a free-standing (112) film of 8 cation layers cut from tetragonal (P42/nmc) HfO2 (indexed on a 3.6 × 3.6 × 5.2 Å cell, bare) was studied in HSE06 on r²SCAN+rVV10 geometries (remark: not checked against measurements; it may have no barrier to the lower form; only metastable; the k-mesh can miss a band edge), where its ionisation energy (face with the higher vacuum level) equals 6.28 eV, its ionisation energy (face with the lower vacuum level) equals 6.25 eV, its electron affinity (face with the higher vacuum level) equals 1.34 eV, its electron affinity (face with the lower vacuum level) equals 1.32 eV and its calculated band gap (counting any surface states) equals 4.94 eV.
Within r²SCAN+rVV10, a Pca2_1 Hf0.5Zr0.5O2 (010) slab in vacuum (8 cation layers) (polar axis c, Hf and Zr in alternate planes, bare) (remark: not checked against measurements; the k-mesh can miss a band edge) is found to have an ionisation energy (mean of both faces) of 7.40 eV, an electron affinity (mean of both faces) of 3.21 eV and a calculated band gap (counting any surface states) of 4.19 eV.
Within one-shot HSE06 on r²SCAN+rVV10 orbitals and geometries, a Pca2_1 ZrO2 (101) slab in vacuum (8 cation layers) (polar axis c, with 2 × (OH⁻ added on the positive face and H⁺ added on the negative face) per 37 Å² cell) (remark: this method missed its lab check; it may have no barrier to the lower form; sensitive to the arrangement of H; only metastable; the k-mesh can miss a band edge) is found to have an ionisation energy (from the bulk band edge, polarization's positive face) of 6.42 eV and an ionisation energy (from the bulk band edge, polarization's negative face) of 6.18 eV.